Simulation summary

* CsCl-type AlOs: HSE calculated band gap Eg 0.00 eV [lab value: band gap 0 eV (a metal, no gap)]
* Ga₃Sr₂ (Fdd2), (100)-oriented surface, slab thickness = 7.8 Å: r²SCAN calculated band gap Eg 0.00 eV
* Hf3ZrIn3 (P63/m), (0001) surface, 12.5 Å film: r²SCAN calculated band gap Eg 0.00 eV
* TiHfSe₄ (Imma), (110)-oriented surface, slab thickness = 12.9 Å: HSE calculated band gap Eg 0.67 eV
* Sc₅As₄S (I4/m), (110)-oriented surface, slab thickness = 12.0 Å: OFR2 calculated band gap Eg 0.00 eV
* Zn₃CaGe₂ (C2/m): GGA-PBEsol calculated band gap Eg 0.00 eV
* Tl₂SeI₄ (I4/mmm), (101)-oriented surface, slab thickness = 17.6 Å: HSE calculated band gap Eg 2.16 eV
* Ga₃Co₄Ta (I4/mmm), (100)-oriented surface, slab thickness = 10.2 Å: HSE calculated band gap Eg 0.00 eV
* Al₄InP₃Sb₂ (R3m): r²SCAN calculated band gap Eg 0.86 eV
* SnCd₃Te₄ (Pm-3m): LAK calculated band gap Eg 0.00 eV
* PtLaGe₂ (Cmcm), (001)-oriented surface, slab thickness = 4.4 Å: HSE calculated band gap Eg 0.00 eV
* Ga₂IrSc (P2₁/m): HSE calculated band gap Eg 0.00 eV